| Crystal | Case | Theory | Remark | Result |
|---|---|---|---|---|
| Hg substituting for Al at the Σ9 (221)[1-10] symmetric tilt grain boundary in fcc Al | one Hg atom per 0.48 nm² of boundary, pulled along its normal at 0 K with the lateral lattice held, 80-site bicrystal 5.6 Å across at its narrowest with boundaries 14 Å apart, strain counted from the clean bicrystal's length, tension positive | PBEsol | - | normal stress at 0% strain -0.4 GPa; normal stress at 3% strain 2.6 GPa; normal stress at 6% strain 4.6 GPa; normal stress at 9% strain 6.2 GPa; normal stress at 12% strain 7.1 GPa; normal stress at 15% strain 7.5 GPa |
| (0001)-oriented β-Si₃N₄ covered by NH₂ and NH species at respective areal densities of 6.0 and 6.0 per nm² | etch step (*N)2(*NH)Sn(NH2) + HF(g) + H2O(g) → (*N)2(*NH)SnF + H2O(g) + NH3(g) (HF replacing NH2, with H2O as the proton's relay; Sn in place of the reacting Si atom), A_cell = 1.50 nm² | RPBE//r2SCAN+rVV10 | r2SCAN+rVV10 missed its lab check on barriers; a proton is already shared or passed in the adsorbed state | E_a (from the adsorbed state) 0.38 eV |
| bare W(110) slab | surface W atom (bonded to 10 W, and to Ru of the adsorbate; 0.1 Å above the adsorbate-free surface's top heavy atom) beside the adsorbed product of the step Ru(dmbd)(CO)3 → Ru(dmbd)(CO)2* + CO* (dmbd = 2,3-dimethylbutadiene), adsorbate coverage of 0.88 per nm² | r2SCAN on r2SCAN+rVV10 geometries | the product may have lower forms | Bader effective charge of tungsten in the ground state 0.13 e; W Bader charge (core-hole state, incl. hole charge) -0.47 e |
| amorphous ZnSnO3 | reaction Sn-O + HF → Sn-F + H-O of one molecule with one Sn-O bond, at one 2.05 Å bond picked for a low transition state, with the attacked Sn bonded to 6 O, and the leaving O to 3 Sn at angles of 109° and 144° to the bond | transition-state theory on r2SCAN+rVV10 | not checked against measurements; a learned potential made the glass; the search is unsure in glasses with a metal; rough, as the saddle's unstable mode wasn't resolved; the attacked bond doesn't fully break; no tunnelling or back reaction | log10 rate coefficient (s⁻¹, molecule already at the bond, 400 °C) 11.1; log10 rate coefficient (s⁻¹, molecule already at the bond, 900 °C) 11.8 |
| second transition state in the aqueous cleavage of the Si-C bond of Si(OH)3-C6H5 (a cluster model of a low-k film, as made or after a plasma) by F⁻ | 3 further explicit waters, etchant at 1 mol/L, associative path; at this point: Si-C breaks and 2 H transfers | B3LYP-D4/C-PCM | - | interatomic distance r(Si-C) for the bond to the departing group 2.653 Å; magnitude of the imaginary frequency ν‡ 316 1/cm |
| self-trapped holes (a peroxide at charge +2) in amorphous In-Ga oxide (In:Ga = 1:5) | E_F at the bottom of the conduction band, pristine film as reference | DD-PBE0 | a learned potential made the glass; not checked against measurements, and a related check on crystals missed | site-to-site standard deviation of the formation energy with E_F at the valence band maximum, q = +2 0.31 eV |
| bare Ir(111) slab | Cl atom (bonded to Nb) of intact adsorbed NbCl5, adsorbate coverage of 0.98 per nm² | RPBE ΔSCF on r2SCAN+rVV10 geometries | not checked against measurements; a charge-transfer final state, so the main line may lie higher | ΔE_B(Cl 2p3/2) + Φ(adsorbate-free surface), relative to the average over 5 Cl bonded to Nb in gaseous NbCl₅ -2.63 eV |
| Si₃Ge (P-4m2) with a substitutional Bi concentration of 3.8×10²⁰/cm³ (3.12% of Ge lattice sites) | ordered alloy supercell, periodic charge-neutral doping, pristine r2SCAN lattice constants, SOC not included | HSE06 on r2SCAN geometries | not checked against measurements | conduction valley energy at k = 0.33·Z (from Γ) relative to the CBM in the undoped host 0.180 eV; doped-minus-undoped energy of the conduction valley at 0.33 of the way from Γ to Z relative to the conduction band edge 0.099 eV |
| reaction of NbBr₅ with H₂O₂ to form Nb(OOH)Br₄ and HBr in the gas phase | - | ωB97X-D3(BJ) | - | r_Nb–O (new bond in product 1) 1.95 Å; first-product Mayer bond order for the newly created Nb–O bond 1.34; Hirshfeld atomic charge of niobium in product 1 0.65 e; r_H–Br (new bond in product 2) 1.42 Å; Mayer bond order between the newly bonded H and Br atoms in the second product 0.99 |
| the reactant complex of the gas-phase ligand exchange MoOF4 + Zn(C2H5)2 → MoO(C2H5)F3 + Zn(C2H5)F | singlet | PBE0-D3(BJ)//ωB97X-D3(BJ) | not checked against measurements | H − H(separated reactants) at 298 K -20.8 kJ/mol |
| the reaction H2* → 2 H* on Al-terminated θ-CuAl2(001) precovered with 4.8 N(CH3)2 per nm² | 1.46 nm² cell | harmonic transition-state theory on rev-vdW-DF2 | this method missed its lab check on clean surfaces' barriers; the surface itself rearranges; the search may have missed a lower arrangement of the layer | log10 of the forward rate constant in s⁻¹ at 200 °C 1.4; log10 of the forward rate constant in s⁻¹ at 300 °C 2.8; log10 of the forward rate constant in s⁻¹ at 400 °C 3.9; log10 k_b (s⁻¹ per site, unit coverages) at 300 °C 5.8; log10 of the reactive uptake coefficient at 300 °C, excluding site blocking by the layer -9.1 |
| amorphous In-Zn mixed oxide with a molar In-to-Zn ratio of 1:3 | Zn atom (bonded to 4 O; 2.48 Å from the defect) at interstitial H (charge -1; as a hydroxyl; nearest metals Zn at 2.3 Å, Zn at 2.4 Å, Zn at 2.5 Å, Zn at 2.5 Å and Zn at 2.5 Å) | LAK on r2SCAN geometries | such values missed their lab check; a learned potential made the glass; it may ionize in a larger cell; metals trap two of the electrons, and in HSE06 such forms are almost never as stable as charge +1 | electric quadrupole interaction constant C_Q(⁶⁷Zn) 18.5 MHz |